First-principles data

With r²SCAN+rVV10, we obtain for the reaction Hf(OtBu)4 → Hf(OtBu)3* + OtBu* (Hf(OtBu)4 = tetrakis(tert-butoxo)hafnium) at a full inhibitor layer of bis(dimethylamino)dimethylsilane (bound by SiMe2(NMe2)2 → SiC6H17N2* + ½ H2; 1.9 per nm²), less one molecule per cell, on bare Ru(0001) (1.57 nm² cell) a reacting Hf-O distance at the transition state of 3.27 Å and a reacting O-Ru distance at the transition state of 2.14 Å.
Calculations on the reaction Hf(OiPr)4 → Hf(OiPr)3* + OiPr* (Hf(OiPr)4 = tetraisopropoxohafnium) at a full inhibitor layer of aniline (bound by aniline → C6H6N* + ½ H2; 2.0 per nm²), less one molecule per cell, on clean W(110) (simulation cell cross-section 1.48 nm²) with r²SCAN+rVV10 (remark: an unconfirmed saddle) yield a reacting Hf-O distance at the transition state of 3.86 Å, a reacting Hf-W distance at the transition state of 3.59 Å and a reacting O-W distance at the transition state of 2.02 Å.
With r²SCAN+rVV10, we obtain for the reaction [C2H3O2]* + Hf(NEtMe)4 → NEtMe* + [C2H3O2]Hf(NEtMe)3* (Hf(NEtMe)4 = tetrakis(ethylmethylamido)hafnium) at a full inhibitor layer of acetic acid (bound by AcOH → C2H3O2* + ½ H2; 6.7 per nm²), less one molecule per cell, on clean Cu(111) (simulation cell cross-section 1.48 nm²) (remark: an unconfirmed saddle) a reacting Hf-O distance at the transition state of 2.18 Å, a reacting Hf-N distance at the transition state of 2.31 Å and a reacting N-Cu distance at the transition state of 2.34 Å.
Calculations on the reaction [C2F3O2]* + HfCl4 → Cl* + [C2F3O2]HfCl3 at a full inhibitor layer of CF3COOH (bound by CF3COOH + OH* → C2O2F3* + H2O; 3.4 per nm²), less one molecule per cell, on a-SiO₂ with an OH site density of 4.1 sites/nm² (simulation cell cross-section 1.45 nm²) with r²SCAN+rVV10 (remark: one patch of a glass that a learned potential made; the slab has a lower form) yield a reacting Hf-O distance at the transition state of 2.22 Å, a reacting Cl-Si distance at the transition state of 2.18 Å, a reacting Hf-Cl distance at the transition state of 2.69 Å and a reacting O-Si distance at the transition state of 2.16 Å.